Simulation summary

EuTiO₃Cl (space group C2/m, no. 12), at a temperature of 300 K
functional: r2SCAN
median group velocity vg of the heat carriers in the direction of maximum thermal conductivity: 2.1 km/s
median phonon lifetime (heat-carrying modes, κ_max direction): 5.1 ps

CaMn₃O(PO₄)₃ (space group P2₁/m, no. 11), at a temperature of 600 K
functional: r2SCAN+U
median group velocity vg of the heat carriers in the direction of maximum thermal conductivity: 2.4 km/s
median phonon lifetime (heat-carrying modes, κ_max direction): 0.48 ps

huebnerite manganese tungstate, at a temperature of 300 K
functional: r2SCAN+U
median group velocity vg of the heat carriers in the direction of maximum thermal conductivity: 2.0 km/s
median phonon lifetime (heat-carrying modes, κ_max direction): 7.4 ps

InSiTe₃ (space group C2/m, no. 12), at a temperature of 600 K
functional: r2SCAN+rVV10
median group velocity vg of the heat carriers in the direction of maximum thermal conductivity: 1.8 km/s
median phonon lifetime (heat-carrying modes, κ_max direction): 8.5 ps